DFT results

Q: What does transition-state theory on RPBE-D3(0) on r²SCAN+rVV10 geometries give for one CO molecule on free-standing monolayer h-BN with a ten-atom hole (two fused rings) whose 8 rim atoms each carry one H (the relaxed defect's two sides differ, and one is called the upper) (remark: not checked against measurements; rough, by a factor of ten or more; no tunnelling)?
A: The decadic logarithm of the sheet penetration rate (s⁻¹ per opening, from free gas at 1 bar, 25 °C) is 6.0 and the decadic logarithm of the sheet penetration rate (s⁻¹ per opening, from free gas at 1 bar, 400 °C) is 6.2.

Q: What does transition-state theory on r²SCAN+rVV10 give for one HF molecule on free-standing graphene with a divacancy whose 4 rim atoms are replaced by O (remark: not checked against measurements; rough, by a factor of ten or more; no tunnelling)?
A: The decadic logarithm of the sheet penetration rate (s⁻¹ per opening, from free gas at 1 bar, 25 °C) is -48.1, the log10(A/s⁻¹) for barrier crossing through the sheet, per pore, from the gas at 1 bar and 25 °C is 3.3, the decadic logarithm of the sheet penetration rate (s⁻¹ per opening, from free gas at 1 bar, 400 °C) is -18.8 and the log10(A/s⁻¹) for barrier crossing through the sheet, per pore, from the gas at 1 bar and 400 °C is 4.0.